## hexagonal La2O3 (space group P-3m1), N on O's site next to N on O's site, charge +2, spin 1, on the O site with 6 La at a mean 2.73 Å and the O site with 4 La at a mean 2.39 Å, about Cs symmetry, nucleus: O with 4 La at 2.36 to 2.42 Å, 3.15 Å from the atom with the most spin, mean of 2 alike
DD-PBE0 on HSE06 geometries results
¹⁷O isotropic hyperfine coupling constant: -1.33 MHz
anisotropic ¹⁷O hyperfine coupling constant b (A∥ = a + 2b): -0.77 MHz
Voronoi spin population of the atom: 0.014 electrons

## cubic Y₂O₃ (space group Ia-3), Ge_Y–N_O pair, charge +3, spin 1/2, on the Y site with 6 O at a mean 2.28 Å, about C1 symmetry, nucleus: O with 1 N at 1.35 Å and 3 Y at 2.42 to 2.69 Å, 1.35 Å from the atom with the most spin
PBEsol on HSE06 geometries results
¹⁷O isotropic hyperfine coupling constant: -9.98 MHz
anisotropic ¹⁷O hyperfine coupling constant b (A∥ = a + 2b): -42.0 MHz
electric quadrupole interaction constant eQV_zz/h of O-17: -10.9 MHz
Voronoi spin population of the atom: 0.248 electrons